Q: What does r²SCAN-D4//PBE0-D3(BJ) give for the gas-phase reaction TeMePh → TeMe + Ph (remark: not checked against measurements; spin-orbit coupling is treated only roughly)?
A: The bond dissociation enthalpy at 298 K is 243.8 kJ mol⁻¹.

Task: estimate the RPBE//rev-vdW-DF2 result for the dissociation of CH3CHC* into CH2CHC* and H* on the Si-terminated TiSi(210) surface (lattice parameters b < c < a) (remark: not checked against measurements).
Answer: energy of reaction with all species adsorbed separately 0.29 eV

Q: What does r2SCAN give for V(C)-mediated B(C) diffusion in rock salt titanium monocarbide (path: the lowest for long-range travel) (remark: not checked against measurements)?
A: The barrier height for migration is 2.33 eV.

Task: estimate the r²SCAN with semicore states result for a Zn atom (bonded to 4 O at 1.94 to 2.17 Å) in amorphous In-Ga-Zn-O (In:Ga:Zn = 2:1:1) (no defects, quench #1) (remark: such values missed their lab check; a learned potential made the glass).
Answer: nuclear quadrupole coupling constant C_Q of ⁶⁷Zn 23.8 MHz